crystal	symmetry	case	theory	remark	largest on-site spin moment [μB]
Rb2VAs2	Ibam	-	r²SCAN+rVV10	-	1.416
rhombohedral strontium orthovanadate (Sr3V2O8)	#166	strontium-site iridium (10-fold site), 1/6 substitution	BLYP	doubtful: differences from other cells or methods may come from unequal k-meshes, smearings or other settings	2.240
trigonal cobalt aluminide (CoAl)	#156	(11-20) surface, 5.3 Å thick layer	DFT (PBEsol)	-	1.549
tetragonal CoNi3Cu2	#99	(110) surface, 5.2 Å thick layer	hybrid DFT (HSE06)	doubtful: the cells may be in different spin or electronic states, so their differences needn't come from the stated change	1.920
orthorhombic Rb2RhCo2S4	#69	-	r²SCAN+rVV10	-	1.179
CsNdS2	R-3m	(11-20) surface, 6.3 Å film	DFT (PBEsol)	-	2.979
cubic bismuth orthosilicate (Bi4Si3O12)	#220	bismuth-site tungsten, 1/8 substitution	DFT (r2SCAN)	doubtful: the result may have an error that comes from the set-up or the analysis	1.573
rhombohedral RbCrSe2	#166	(11-20) surface, 5.7 Å thick layer	DFT (PBEsol)	-	3.022